DFT results

Q: What does r²SCAN+rVV10 give for one N2 molecule in hydrogenated amorphous silicon, with 10% H (modelled as H12Si108) (at one cell's lowest site, centred 2.48 Å from the nearest atom of the undisturbed glass, closest contact N to H 2.52 Å, at rest) (remark: a learned potential made the glass; for the intact gas, which may also react with the glass)?
A: The QTAIM charge of the molecule is -0.06 e, the length of the intramolecular bond (r_intra) is 1.114 angstrom, the displacement of the most displaced atom of the amorphous host is 0.16 angstrom and the host strain energy is 0.03 eV.

Task: estimate the r²SCAN+rVV10 result for one HCl molecule in borophosphosilicate glass with three B and two P to 14 Si (modelled as Si28B6P4O75) (at one cell's lowest site, centred 2.67 Å from the nearest atom of the undisturbed glass, closest contact H to O 1.48 Å, at rest) (remark: the glass is a bond-switching model; for the intact gas, which may also react with the glass).
Answer: QTAIM charge of the molecule -0.05 e, length of the intramolecular bond (r_intra) 1.376 angstrom, displacement of the most displaced atom of the amorphous host 0.14 angstrom and host strain energy 0.13 eV

Q: What does r²SCAN+rVV10 give for one N2 molecule in amorphous SiN:H containing 20 at.% hydrogen (modeled as Si44N62H26) (guest stationary in the most stable position of one cell, its centre 2.9 Å from the nearest atom of the empty glass, nearest guest–host pair N–H at 2.42 Å) (remark: the glass is a bond-switching model; for the intact gas, which may also react with the glass)?
A: The QTAIM charge of the molecule is -0.02 e, the length of the intramolecular bond (r_intra) is 1.112 angstrom, the displacement of the most displaced atom of the amorphous host is 0.03 angstrom and the host strain energy is 0.00 eV.

Task: estimate the r²SCAN+rVV10 result for one NH3 molecule in amorphous SiO2 of low density (at one cell's lowest site, centred 2.45 Å from the nearest atom of the undisturbed glass, closest contact N to Si 2.00 Å, at rest) (remark: the glass is a bond-switching model).
Answer: QTAIM charge of the molecule 0.07 e, maximum bond length in the molecule 1.022 angstrom, displacement of the most displaced atom of the amorphous host 0.40 angstrom and host strain energy 1.05 eV

Q: What does r²SCAN+rVV10 give for one N2 molecule in a-Si2N2O (at one cell's bottleneck, in a ring of 6 Si, 5 N and 1 O atoms, centred 1.88 Å from the nearest atom of the undisturbed glass, closest contact N to O 2.18 Å, at the transition state) (remark: a learned potential made the glass; for the intact gas, which may also react with the glass)?
A: The QTAIM charge of the molecule is -0.17 e, the length of the intramolecular bond (r_intra) is 1.126 angstrom, the displacement of the most displaced atom of the amorphous host is 0.45 angstrom and the host strain energy is 0.96 eV.

Q: What does r²SCAN+rVV10 give for one CO2 molecule in organosilicate glass (SiCOH) in porous form (methyl:Si = 2:3, cell formula Si27C18O45H54) (at the top of the barrier in one periodic cell's bottleneck, closest contact 2.75 Å between C of the gas and H of the glass, opening centred 2.64 Å from the nearest atom of the undisturbed structure) (remark: the glass is a bond-switching model; one of the path's saddles is unconfirmed, so the barrier may be too low; a lower path may be missing)?
A: The QTAIM charge of the molecule is -0.01 e, the maximum bond length in the molecule is 1.169 angstrom, the displacement of the most displaced atom of the amorphous host is 0.35 angstrom and the host strain energy is 0.01 eV.

Task: estimate the r²SCAN+rVV10 result for one HCl molecule in a-Si4O5N2 (guest stationary in the most stable position of one cell, its centre 3.09 Å from the nearest atom of the empty glass, nearest guest–host pair H–O at 1.89 Å) (remark: a learned potential made the glass; for the intact gas, which may also react with the glass).
Answer: QTAIM charge of the molecule -0.01 e, length of the intramolecular bond (r_intra) 1.298 angstrom, displacement of the most displaced atom of the amorphous host 0.06 angstrom and host strain energy 0.03 eV

Task: estimate the r²SCAN+rVV10 result for one CO molecule in a-C:H (36 at.% H, C96H54) (at the top of the barrier in one periodic cell's bottleneck, closest contact 1.85 Å between C of the gas and H of the glass, opening centred 1.78 Å from the nearest atom of the undisturbed structure) (remark: the glass is a bond-switching model; for the intact gas, which may also react with the glass; a lower path may be missing).
Answer: QTAIM charge of the molecule -0.09 e, length of the intramolecular bond (r_intra) 1.146 angstrom, displacement of the most displaced atom of the amorphous host 0.38 angstrom and host strain energy 0.29 eV